Calculated properties

At the r2SCAN level, K2TlH3S3 (space group R3) shows an average volume per atom of 23 Å³/atom.

At the r2SCAN level, PbMg(TeO₃)₂ (space group P3̄m1) shows an average volume per atom of 19 Å³/atom.